WFe$_3$P$_2$ [P2$_1$/m]; r²SCAN; calculated density: 9.81 g/cm3; cohesive energy: 5.06 eV/atom; Fermi-level density of states: 0.431 per eV per atom
YMoSe$_3$ [P$\bar{1}$]; r2SCAN+rVV10; calculated density: 5.86 g/cm3; energy relative to the most stable decomposition products: 97 meV atom⁻¹; cohesive energy: 5.03 eV/atom; Fermi-level density of states: 0.09 per eV per atom
Sr$_2$SnWO$_6$ [P$\bar{1}$]; r²SCAN; calculated density: 6.36 g/cm3; energy relative to the most stable decomposition products: 52 meV atom⁻¹; cohesive energy: 5.81 eV/atom
Mg$_2$Nb$_2$VO$_8$ [C2/c]; r2SCAN+U; calculated density: 4.72 g/cm3; energy relative to the most stable decomposition products: 10 meV atom⁻¹
Bi2CoTe5 [P-1]; r2SCAN+rVV10; calculated density: 7.49 g/cm3; energy relative to the most stable decomposition products: 36 meV atom⁻¹; cohesive energy: 3.03 eV/atom; Fermi-level density of states: 0.22 per eV per atom
InAlTe3 [Cc]; r2SCAN+rVV10; calculated density: 5.10 g/cm3; energy relative to the most stable decomposition products: 9 meV atom⁻¹; cohesive energy: 3.24 eV/atom
rhombohedral V₃AlBi [R3m]; r2SCAN+rVV10; calculated density: 7.01 g/cm3; energy relative to the most stable decomposition products: 36 meV atom⁻¹; cohesive energy: 4.40 eV/atom; Fermi-level density of states: 0.13 per eV per atom
AgInSn$_2$SiN$_4$ [P2$_1$/c]; r2SCAN+rVV10; calculated density: 6.46 g/cm3; cohesive energy: 4.31 eV/atom